a-SiCN:H (39 at.% H, Si36N22C28H54), reaction Si-H + HF → Si-F + H2 of one molecule with one Si-H bond, at one 1.49 Å bond picked as typical, with the attacked Si bonded to 1 H and 3 C, and the leaving H to 1 Si, at the transition state by r2SCAN+rVV10 (remark: the glass is a bond-switching model) => imag. freq. (rest of host fixed) 732 cm⁻¹, r(Si_attacked–H_leaving) 1.73 Å, distance between the attacked Si and the F of the molecule 2.19 Å, distance between the F of the molecule and the transferred H 1.17 Å, H–H distance between the leaving and transferred atoms 0.97 Å
amorphous Si44O66 cell representing SiOₓ at x = 1.5, reaction Si-Si + NH3 → Si-NH2 + H-Si of one molecule with one Si-Si bond, at one 2.34 Å bond picked as typical, with the attacked Si bonded to 2 O and 2 Si, and the leaving Si to 4 Si at angles of 96°, 97° and 104° to the bond, at the transition state by r2SCAN+rVV10 (remark: the glass is a bond-switching model; the highest of 2 saddles) => imag. freq. (rest of host fixed) 147 cm⁻¹, d(Si_attacked–Si_leaving) 3.25 Å, distance between the attacked Si and the N of the molecule 1.90 Å, distance between the N of the molecule and the transferred H 1.02 Å, internuclear distance r from the migrating H to the leaving-group Si 2.29 Å
borophosphosilicate glass with three B and two P to 14 Si (modelled as Si28B6P4O75), reaction B-O + H2O → B-OH + H-O of one molecule with one B-O bond, at one 1.37 Å bond picked for a low transition state, with the attacked B bonded to 3 O, and the leaving O to 1 B and 1 Si at an angle of 123° to the bond, at the transition state by r2SCAN+rVV10 (remark: the glass is a bond-switching model) => imag. freq. (rest of host fixed) 1115 cm⁻¹, r(B_attacked–O_leaving) 1.69 Å, distance between the attacked B and the O of the molecule 1.45 Å, distance between the O of the molecule and the transferred H 1.27 Å, internuclear distance r from the migrating H to the leaving-group O 1.17 Å
Al2O3 in the amorphous state, reaction Al-O + CH3OH → Al-OCH3 + H-O of one molecule with one Al-O bond, at one 1.81 Å bond picked as typical, with the attacked Al bonded to 4 O, and the leaving O to 4 Al at angles of 105°, 106° and 109° to the bond, at the transition state by r2SCAN+rVV10 (remark: a learned potential made the glass; other bonds change too; a higher saddle may lie on the way) => imag. freq. (rest of host fixed) 743 cm⁻¹, r(Al_attacked–O_leaving) 2.95 Å, distance between the attacked Al and the O of the molecule 1.96 Å, distance between the O of the molecule and the transferred H 1.09 Å, internuclear distance r from the migrating H to the leaving-group O 1.34 Å
H-containing amorphous SiBCN (8 at.% H, simulated as Si28B24N54C8H10), reaction Si-N + HF → Si-F + H-N of one molecule with one Si-N bond, at one 1.83 Å bond picked for a low product, with the attacked Si bonded to 3 N and 1 C, and the leaving N to 1 B and 2 Si at angles of 97° and 127° to the bond, at the transition state by r2SCAN+rVV10 (remark: the glass is a bond-switching model) => imag. freq. (rest of host fixed) 404 cm⁻¹, r(Si_attacked–N_leaving) 1.97 Å, distance between the attacked Si and the F of the molecule 2.39 Å, distance between the F of the molecule and the transferred H 1.11 Å, internuclear distance r from the migrating H to the leaving-group N 1.38 Å
HfAl2O5 in the amorphous state, reaction Al-O + H2O → Al-OH + H-O of one molecule with one Al-O bond, at one 1.71 Å bond picked for a low transition state, with the attacked Al bonded to 4 O, and the leaving O to 2 Al and 1 Hf at angles of 123° and 128° to the bond, at the transition state by r2SCAN+rVV10 (remark: a learned potential made the glass; other bonds change too; the attacked bond doesn't fully break) => imag. freq. (rest of host fixed) 125 cm⁻¹, r(Al_attacked–O_leaving) 1.80 Å, distance between the attacked Al and the O of the molecule 2.27 Å, distance between the O of the molecule and the transferred H 1.31 Å, internuclear distance r from the migrating H to the leaving-group O 1.13 Å
a-SiCN:H (21 at.% H, Si46N32C26H28), reaction Si-C + HF → Si-F + H-C of one molecule with one Si-C bond, at one 1.91 Å bond picked as typical, with the attacked Si bonded to 2 N and 2 C, and the leaving C to 4 Si at angles of 98°, 118° and 137° to the bond, at the transition state by r2SCAN+rVV10 (remark: the glass is a bond-switching model) => imag. freq. (rest of host fixed) 251 cm⁻¹, r(Si_attacked–C_leaving) 2.06 Å, distance between the attacked Si and the F of the molecule 2.04 Å, distance between the F of the molecule and the transferred H 1.26 Å, internuclear distance r from the migrating H to the leaving-group C 1.23 Å
HfO2 in the amorphous state, reaction Hf-O + H2 → Hf-H + H-O of one molecule with one Hf-O bond, at one 1.91 Å bond picked for a low product, with the attacked Hf bonded to 6 O, and the leaving O to 2 Hf at an angle of 140° to the bond, at the transition state by r2SCAN+rVV10 (remark: a learned potential made the glass; other bonds change too; the attacked bond doesn't fully break) => imag. freq. (rest of host fixed) 632 cm⁻¹, r(Hf_attacked–O_leaving) 2.02 Å, interatomic distance from the attacked Hf center to the attacking H of the reacting molecule 2.41 Å, distance between the attacking H of the molecule and the transferred H 1.00 Å, internuclear distance r from the migrating H to the leaving-group O 1.20 Å
MgSiO3 in the amorphous state, reaction Si-O + NH3 → Si-NH2 + H-O of one molecule with one Si-O bond, at one 1.56 Å bond picked for a low transition state and for a low product, with the attacked Si bonded to 4 O, and the leaving O to 1 Si and 1 Mg at an angle of 135° to the bond, at the transition state by r2SCAN+rVV10 (remark: a learned potential made the glass; other bonds change too; the attacked bond doesn't fully break; a higher saddle may lie on the way) => imag. freq. (rest of host fixed) 225 cm⁻¹, r(Si_attacked–O_leaving) 1.69 Å, distance between the attacked Si and the N of the molecule 2.23 Å, distance between the N of the molecule and the transferred H 1.87 Å, internuclear distance r from the migrating H to the leaving-group O 0.98 Å
amorphous silicon oxycarbide with 9% C and no H (modelled as Si42C10O64), reaction Si-O + NH3 → Si-NH2 + H-O of one molecule with one Si-O bond, at one 1.67 Å bond picked for a low transition state, with the attacked Si bonded to 4 O, and the leaving O to 2 Si at an angle of 158° to the bond, at the transition state by r2SCAN+rVV10 (remark: the glass is a bond-switching model) => imag. freq. (rest of host fixed) 70 cm⁻¹, r(Si_attacked–O_leaving) 2.43 Å, distance between the attacked Si and the N of the molecule 1.85 Å, distance between the N of the molecule and the transferred H 1.05 Å, internuclear distance r from the migrating H to the leaving-group O 1.68 Å
P2O5-SiO2 glass with an atomic ratio Si:P of 8:1 (model composition Si32P4O74), reaction Si-O + HBr → Si-Br + H-O of one molecule with one Si-O bond, transition state for attack on a representative 1.61 Å Si–O bond, attacked Si coordinated by 4 O, leaving O by 2 Si at 158° to that bond by r2SCAN+rVV10 (remark: the glass is a bond-switching model) => imag. freq. (rest of host fixed) 47 cm⁻¹, r(Si_attacked–O_leaving) 1.93 Å, distance between the attacked Si and the Br of the molecule 2.51 Å, distance between the Br of the molecule and the transferred H 2.10 Å, internuclear distance r from the migrating H to the leaving-group O 1.01 Å
Si3N4 in the amorphous state, reaction Si-N + NH3 → Si-NH2 + H-N of one molecule with one Si-N bond, at the transition state for one representative 1.74 Å Si–N bond, attacked Si coordinated by 4 N, leaving N by 3 Si at 118° and 124° to that bond by r2SCAN+rVV10 (remark: a learned potential made the glass; other bonds change too; the highest of 2 saddles; the attacked bond doesn't fully break; a higher saddle may lie on the way) => imag. freq. (rest of host fixed) 441 cm⁻¹, r(Si_attacked–N_leaving) 1.83 Å, distance between the attacked Si and the N of the molecule 2.72 Å, distance between the N of the molecule and the transferred H 1.59 Å, internuclear distance r from the migrating H to the leaving-group N 1.12 Å
amorphous hydrogenated silicon-rich nitride (SiN:H) with 13 atomic percent hydrogen (simulation cell Si52N56H16), reaction Si-Si + HF → Si-F + H-Si of one molecule with one Si-Si bond, at one 2.41 Å bond picked as typical, with the attacked Si bonded to 1 H, 2 N and 1 Si, and the leaving Si to 3 N and 1 Si at angles of 107°, 110° and 111° to the bond, at the transition state by r2SCAN+rVV10 (remark: the glass is a bond-switching model; other bonds change too) => imag. freq. (rest of host fixed) 989 cm⁻¹, d(Si_attacked–Si_leaving) 2.80 Å, distance between the attacked Si and the F of the molecule 2.09 Å, distance between the F of the molecule and the transferred H 1.22 Å, internuclear distance r from the migrating H to the leaving-group Si 1.78 Å
amorphous hydrogenated silicon nitride (SiN:H) with 20 atomic percent hydrogen (simulation cell Si44N62H26), reaction Si-H + HF → Si-F + H2 of one molecule with one Si-H bond, at one 1.48 Å bond picked for a low transition state, with the attacked Si bonded to H at 1.48, N at 1.69, N at 1.72 and N at 1.78 Å, and the leaving H to 1 Si, at the transition state by r2SCAN+rVV10 (remark: the glass is a bond-switching model; other bonds change too) => imag. freq. (rest of host fixed) 403 cm⁻¹, r(Si_attacked–H_leaving) 1.66 Å, distance between the attacked Si and the F of the molecule 2.47 Å, distance between the F of the molecule and the transferred H 1.26 Å, H–H distance between the leaving and transferred atoms 0.93 Å
amorphous SiO2, reaction Si-O + CH3OH → Si-OCH3 + H-O of one molecule with one Si-O bond, at one 1.63 Å bond picked for a low transition state, with the attacked Si bonded to 4 O, and the leaving O to 2 Si at an angle of 125° to the bond, at the transition state by r2SCAN+rVV10 (remark: a learned potential made the glass) => imag. freq. (rest of host fixed) 865 cm⁻¹, r(Si_attacked–O_leaving) 1.90 Å, distance between the attacked Si and the O of the molecule 1.74 Å, distance between the O of the molecule and the transferred H 1.21 Å, internuclear distance r from the migrating H to the leaving-group O 1.20 Å
amorphous organosilicate dielectric (SiCOH) averaging 0.33 methyl groups per silicon atom (simulated as Si30C10O55H30), reaction Si-CH3 + NH3 → Si-NH2 + CH4 of one molecule with one Si-CH3 bond, at the transition state for a single 1.84 Å bond selected for its low TS energy, attacked Si coordinated by 3 O and 1 C, leaving C by 3 H and 1 Si at 107°, 113° and 114° to that bond by r2SCAN+rVV10 (remark: the glass is a bond-switching model) => imag. freq. (rest of host fixed) 1258 cm⁻¹, r(Si_attacked–C_leaving) 2.29 Å, distance between the attacked Si and the N of the molecule 1.82 Å, distance between the N of the molecule and the transferred H 1.21 Å, internuclear distance r from the migrating H to the leaving-group C 1.48 Å
amorphous hydrogenated silicon carbide (a-SiC:H) containing 42 at.% hydrogen (Si40C44H60 model), reaction Si-CH3 + HCl → Si-Cl + CH4 of one molecule with one Si-CH3 bond, at one 1.89 Å bond picked as typical, with the attacked Si bonded to 3 C and 1 Si, and the leaving C to 3 H and 1 Si at angles of 107°, 107° and 119° to the bond, at the transition state by r2SCAN+rVV10 (remark: the glass is a bond-switching model; the highest of 2 saddles) => imag. freq. (rest of host fixed) 42 cm⁻¹, r(Si_attacked–C_leaving) 2.40 Å, distance between the attacked Si and the Cl of the molecule 3.09 Å, distance between the Cl of the molecule and the transferred H 2.29 Å, internuclear distance r from the migrating H to the leaving-group C 1.12 Å
H-containing amorphous SiOCN (11 at.% H, simulated as Si40O40N18C10H14), reaction Si-N + NH3 → Si-NH2 + H-N of one molecule with one Si-N bond, at one 1.75 Å bond picked for a low transition state and for a low product, with the attacked Si bonded to 2 O and 2 N, and the leaving N to 3 Si at angles of 125° and 126° to the bond, at the transition state by r2SCAN+rVV10 (remark: the glass is a bond-switching model) => imag. freq. (rest of host fixed) 796 cm⁻¹, r(Si_attacked–N_leaving) 2.62 Å, distance between the attacked Si and the N of the molecule 1.81 Å, distance between the N of the molecule and the transferred H 1.20 Å, internuclear distance r from the migrating H to the leaving-group N 1.52 Å
amorphous carbon-doped silicon oxide (SiCOH) with a methyl/Si molar ratio of unity (represented by Si22C22O33H66), reaction Si-CH3 + NH3 → Si-NH2 + CH4 of one molecule with one Si-CH3 bond, one representative 1.84 Å Si–C bond, first shell of attacked Si: 3 O + 1 C, of leaving C: 3 H + 1 Si at 109°, 111° and 113° from the bond, values at the reaction saddle point by r2SCAN+rVV10 (remark: the glass is a bond-switching model) => imag. freq. (rest of host fixed) 1074 cm⁻¹, r(Si_attacked–C_leaving) 2.55 Å, distance between the attacked Si and the N of the molecule 1.85 Å, distance between the N of the molecule and the transferred H 1.16 Å, internuclear distance r from the migrating H to the leaving-group C 1.55 Å
H12Si108 model of a-Si:H with 10% H, reaction Si-Si + H2O → Si-OH + H-Si of one molecule with one Si-Si bond, at one 2.35 Å bond picked as typical, with the attacked Si bonded to 4 Si, and the leaving Si to 4 Si at angles of 98°, 100° and 102° to the bond, at the transition state by r2SCAN+rVV10 (remark: a learned potential made the glass; other bonds change too; the highest of 3 saddles) => imag. freq. (rest of host fixed) 1031 cm⁻¹, d(Si_attacked–Si_leaving) 2.34 Å, distance between the attacked Si and the O of the molecule 2.90 Å, distance between the O of the molecule and the transferred H 1.50 Å, internuclear distance r from the migrating H to the leaving-group Si 1.80 Å
a-SiO2 with OH:Si = 1:6 (Si36O75H6 cell), reaction Si-OH + H2 → Si-H + H2O of one molecule with one Si-OH bond, at one 1.62 Å bond picked for a low transition state, with the attacked Si bonded to 4 O, and the leaving O to 1 H and 1 Si at an angle of 114° to the bond, at the transition state by r2SCAN+rVV10 (remark: the glass is a bond-switching model; the highest of 2 saddles) => imag. freq. (rest of host fixed) 1174 cm⁻¹, r(Si_attacked–O_leaving) 1.77 Å, interatomic distance from the attacked Si center to the attacking H of the reacting molecule 1.72 Å, distance between the attacking H of the molecule and the transferred H 1.14 Å, internuclear distance r from the migrating H to the leaving-group O 1.13 Å
organosilicate glass (SiCOH) with two methyl groups to three Si (modelled as Si27C18O45H54), reaction Si-O + CH3OH → Si-OCH3 + H-O of one molecule with one Si-O bond, at one 1.63 Å bond picked for a low transition state and for a low product, with the attacked Si bonded to 4 O, and the leaving O to 2 Si at an angle of 126° to the bond, at the transition state by r2SCAN+rVV10 (remark: the glass is a bond-switching model) => imag. freq. (rest of host fixed) 683 cm⁻¹, r(Si_attacked–O_leaving) 1.98 Å, distance between the attacked Si and the O of the molecule 1.79 Å, distance between the O of the molecule and the transferred H 1.14 Å, internuclear distance r from the migrating H to the leaving-group O 1.28 Å
Si2N2O in the amorphous state, reaction Si-O + H2 → Si-H + H-O of one molecule with one Si-O bond, in the TS for cleavage of one 1.64 Å bond selected for a low saddle-point energy, between the attacked Si (bonded to 1 O, 3 N) and the leaving O (bonded to 2 Si, bond angle 115°) by r2SCAN+rVV10 (remark: a learned potential made the glass; the attacked bond doesn't fully break) => imag. freq. (rest of host fixed) 1187 cm⁻¹, r(Si_attacked–O_leaving) 1.79 Å, interatomic distance from the attacked Si center to the attacking H of the reacting molecule 1.66 Å, distance between the attacking H of the molecule and the transferred H 1.16 Å, internuclear distance r from the migrating H to the leaving-group O 1.16 Å
amorphous ZrSiO4, reaction Si-O + H2O → Si-OH + H-O of one molecule with one Si-O bond, at one 1.58 Å bond picked as typical, with the attacked Si bonded to 4 O, and the leaving O to 1 Si and 1 Zr at an angle of 140° to the bond, at the transition state by r2SCAN+rVV10 (remark: a learned potential made the glass; other bonds change too; the attacked bond doesn't fully break) => imag. freq. (rest of host fixed) 887 cm⁻¹, r(Si_attacked–O_leaving) 1.72 Å, distance between the attacked Si and the O of the molecule 1.76 Å, distance between the O of the molecule and the transferred H 1.31 Å, internuclear distance r from the migrating H to the leaving-group O 1.14 Å
Al2SiO5 in the amorphous state, reaction Si-O + H2O → Si-OH + H-O of one molecule with one Si-O bond, at one 1.61 Å bond picked for a low product, with the attacked Si bonded to 4 O, and the leaving O to 1 Si and 1 Al at an angle of 113° to the bond, at the transition state by r2SCAN+rVV10 (remark: a learned potential made the glass; other bonds change too; the highest of 2 saddles; a higher saddle may lie on the way) => imag. freq. (rest of host fixed) 835 cm⁻¹, r(Si_attacked–O_leaving) 1.73 Å, distance between the attacked Si and the O of the molecule 1.94 Å, distance between the O of the molecule and the transferred H 1.22 Å, internuclear distance r from the migrating H to the leaving-group O 1.19 Å
Si4O5N2 in the amorphous state, reaction Si-O + NH3 → Si-NH2 + H-O of one molecule with one Si-O bond, in the TS for cleavage of one 1.65 Å bond selected for a low saddle-point energy, between the attacked Si (bonded to 2 O, 2 N) and the leaving O (bonded to 2 Si, bond angle 91°) by r2SCAN+rVV10 (remark: a learned potential made the glass) => imag. freq. (rest of host fixed) 1013 cm⁻¹, r(Si_attacked–O_leaving) 1.99 Å, distance between the attacked Si and the N of the molecule 1.80 Å, distance between the N of the molecule and the transferred H 1.27 Å, internuclear distance r from the migrating H to the leaving-group O 1.22 Å
Zn2SiO4 in the amorphous state, reaction Si-O + HF → Si-F + H-O of one molecule with one Si-O bond, at one 1.65 Å bond picked as typical, with the attacked Si bonded to 4 O, and the leaving O to 1 Si and 2 Zn at angles of 117° and 134° to the bond, at the transition state by r2SCAN+rVV10 (remark: a learned potential made the glass; other bonds change too; the highest of 3 saddles) => imag. freq. (rest of host fixed) 97 cm⁻¹, r(Si_attacked–O_leaving) 2.19 Å, distance between the attacked Si and the F of the molecule 1.74 Å, distance between the F of the molecule and the transferred H 2.03 Å, internuclear distance r from the migrating H to the leaving-group O 0.98 Å
organosilicate glass (SiCOH) with 25% of its bridges as Si-CH2-Si (Si32C16O48H32 model), reaction Si-C + NH3 → Si-NH2 + H-C of one molecule with one Si-C bond, at one 1.84 Å bond picked for a low product, with the attacked Si bonded to 3 O and 1 C, and the leaving C to 2 H and 2 Si at angles of 106°, 111° and 117° to the bond, at the transition state by r2SCAN+rVV10 (remark: the glass is a bond-switching model) => imag. freq. (rest of host fixed) 712 cm⁻¹, r(Si_attacked–C_leaving) 2.69 Å, distance between the attacked Si and the N of the molecule 1.83 Å, distance between the N of the molecule and the transferred H 1.11 Å, internuclear distance r from the migrating H to the leaving-group C 1.68 Å
amorphous fluorinated silicon oxide (SiOF) with 7 at.% fluorine (simulation cell Si36F8O68), reaction Si-F + H2O → Si-OH + HF of one molecule with one Si-F bond, at one 1.58 Å bond picked as typical, with the attacked Si bonded to F at 1.58, O at 1.60, O at 1.60 and O at 1.63 Å, and the leaving F to 1 Si, at the transition state by r2SCAN+rVV10 (remark: the glass is a bond-switching model) => imag. freq. (rest of host fixed) 646 cm⁻¹, r(Si_attacked–F_leaving) 1.97 Å, distance between the attacked Si and the O of the molecule 1.75 Å, distance between the O of the molecule and the transferred H 1.15 Å, internuclear distance r from the migrating H to the leaving-group F 1.23 Å
HfSiO4 in the amorphous state, reaction Hf-O + HCl → Hf-Cl + H-O of one molecule with one Hf-O bond, at one 2.11 Å bond picked as typical, with the attacked Hf bonded to 6 O, and the leaving O to 1 Si and 2 Hf at angles of 92° and 135° to the bond, at the transition state by r2SCAN+rVV10 (remark: a learned potential made the glass; the attacked bond doesn't fully break) => imag. freq. (rest of host fixed) 149 cm⁻¹, r(Hf_attacked–O_leaving) 2.14 Å, distance between the attacked Hf and the Cl of the molecule 3.00 Å, distance between the Cl of the molecule and the transferred H 1.28 Å, internuclear distance r from the migrating H to the leaving-group O 1.96 Å
Ta2O5 in the amorphous state, reaction Ta-O + H2 → Ta-H + H-O of one molecule with one Ta-O bond, at one 1.98 Å bond picked for a low transition state and for a low product, with the attacked Ta bonded to 5 O, and the leaving O to 2 Ta at an angle of 105° to the bond, at the transition state by r2SCAN+rVV10 (remark: a learned potential made the glass; other bonds change too; reducing the cations instead may be far more favourable; the attacked bond doesn't fully break) => imag. freq. (rest of host fixed) 468 cm⁻¹, r(Ta_attacked–O_leaving) 2.11 Å, interatomic distance from the attacked Ta center to the attacking H of the reacting molecule 3.25 Å, distance between the attacking H of the molecule and the transferred H 1.13 Å, internuclear distance r from the migrating H to the leaving-group O 1.14 Å